Simulation summary

When the reaction O-[C3H9Si]* + HfCl4 → O-HfCl3* + [C3H9Si]Cl at a full inhibitor layer of (dimethylamino)trimethylsilane (bound by SiMe3(NMe2) + H* → SiC3H9* + C2H7N; 2.0 per nm²), less one molecule per cell, on β-Si3N4(0001) with 6.0 OH and 6.0 NH per nm² (1.50 nm² cell) is calculated with rev-vdW-DF2//r2SCAN+rVV10 (remark: not checked against measurements; the slab has a lower form), the TS energy relative to separated reactants is 1.77 eV, the activation barrier relative to the adsorbed state is 3.37 eV, the reaction energy to the adsorbed products, relative to the separated reactants is 0.00 eV and the reaction energy to the fully separated products, referenced to the separated reactants is 0.55 eV. When the reaction HfCl4 → HfCl3* + Cl* at a full inhibitor layer of trimethoxy(phenyl)silane (bound by SiPh(OMe)3 → SiC9H13O3* + ½ H2; 1.3 per nm²), less one molecule per cell, on W (110), bare (A = 1.48 nm² per cell) is calculated with rev-vdW-DF2//r2SCAN+rVV10 (remark: not checked against measurements), the TS energy relative to separated reactants is -2.70 eV, the activation barrier relative to the adsorbed state is 0.06 eV, the inhibitor-induced shift in transition-state energy (inhibited minus uninhibited surface, each at its best site) is -0.08 eV and the reaction energy to the adsorbed products, relative to the separated reactants is -2.79 eV. When the reaction [C10H22Si]H* + RuO4 → [C10H22Si]ORuO2(OH)* at a full inhibitor layer of (dimethylamino)dimethyl(octyl)silane (bound by SiMe2(nOct)(NMe2) + H* → SiC10H23* + C2H7N; 0.7 per nm²) on methylated amorphous SiO₂ as a model for SiOCH, with 2.8 Si–CH₃ nm⁻² and 1.4 OH nm⁻² (A = 1.45 nm² per cell) is calculated with r2SCAN+rVV10 (remark: not checked against measurements; one patch of a glass that a learned potential made; the slab may have a lower form), the TS energy relative to separated reactants is 0.54 eV, the activation barrier relative to the adsorbed state is 0.98 eV and the reaction energy to the adsorbed products, relative to the separated reactants is -0.92 eV. When the reaction [C6H6N]* + HfCp2Cl2 → Cl* + [C6H6N]Hf(C5H5)2Cl (HfCp2Cl2 = dichlorobis(cyclopentadienyl)hafnium) at a full inhibitor layer of aniline (bound by aniline + OH* → C6H6N* + H2O; 4.2 per nm²), less one molecule per cell, on amorphous HfO₂ with 6.7×10¹⁴ OH/cm² (A = 1.19 nm² per cell) is calculated with rev-vdW-DF2//r2SCAN+rVV10 (remark: not checked against measurements; from a constrained structure, not a true saddle; one patch of a glass that a learned potential made), the TS energy relative to separated reactants is 1.34 eV and the activation barrier relative to the adsorbed state is 2.11 eV. We ran optB88-vdW//r2SCAN+rVV10 on the reaction Mo(cht)(CO)3 → Mo(cht)(CO)2* + CO (Mo(cht)(CO)3 = tricarbonyl(cycloheptatriene)molybdenum) at a full inhibitor layer of aniline (bound by aniline + OH* → C6H6N* + H2O; 4.5 per nm²), less one molecule per cell, on amorphous Al2O3 with 7.2 OH per nm² (1.11 nm² cell) (remark: not checked against measurements; from a constrained structure, not a true saddle; one patch of a glass that a learned potential made; the slab has a lower form) and found that its TS energy relative to separated reactants is 3.93 eV, its activation barrier relative to the adsorbed state is 4.78 eV and its inhibitor-induced shift in transition-state energy (inhibited minus uninhibited surface, each at its best site) is 3.78 eV. We ran r2SCAN+rVV10 on the reaction [C2H3O2]* + Ru(dmbd)(CO)3 → [C2H3O2]Ru(dmbd)(CO)2* + CO (Ru(dmbd)(CO)3 = tricarbonyl(2,3-dimethylbutadiene)ruthenium) at a full inhibitor layer of acetic acid (bound by AcOH → C2H3O2* + ½ H2; 7.6 per nm²) on bare Ru(0001) (1.57 nm² cell) (remark: not checked against measurements; an unconfirmed saddle) and found that its TS energy relative to separated reactants is 1.95 eV and its activation barrier relative to the adsorbed state is 2.39 eV. When the reaction Mo(MeCp)(CO)2(NO) → O* + C8H7MoNO2* (Mo(MeCp)(CO)2(NO) = dicarbonyl(methylcyclopentadienyl)(nitrosyl)molybdenum) on Mo (110), bare (A = 1.12 nm² per cell) is calculated with r2SCAN+rVV10 (remark: this method missed its lab check on barriers), the TS energy relative to separated reactants is -6.78 eV. We ran optB88-vdW//r2SCAN+rVV10 on the reaction Ru(tmm)(CO)3 → Ru(tmm)(CO)2* + CO* (Ru(tmm)(CO)3 = tricarbonyl(trimethylenemethane)ruthenium) at a full inhibitor layer of butanal (bound by butanal → C4H7O* + ½ H2; 5.6 per nm²), less one molecule per cell, on bare TiN(100) slab (A = 1.78 nm² per cell) (remark: not checked against measurements) and found that its TS energy relative to separated reactants is 1.82 eV, its activation barrier relative to the adsorbed state is 2.47 eV, its inhibitor-induced shift in transition-state energy (inhibited minus uninhibited surface, each at its best site) is 2.40 eV and its reaction energy to the adsorbed products, relative to the separated reactants is 0.44 eV.